Calculated properties

When monoclinic AgSbTe3 [C2, no. 5] is calculated with r2SCAN+rVV10, the total magnetic moment per atom is 0.00 μ_B/atom.
We ran r2SCAN on orthorhombic Lu3Sc3V6Ge5Si [Imm2, no. 44] and found that its total magnetic moment per atom is 0.00 μ_B/atom.